Simulation summary

DFT-HSE06 predicts that IrCoRhAl4 (Amm2) has a cell volume per atom of 14.0 Å3/atom. DFT-PBEsol predicts that In2AlN2Sb (Cm) has a cell volume per atom of 18.5 Å3/atom.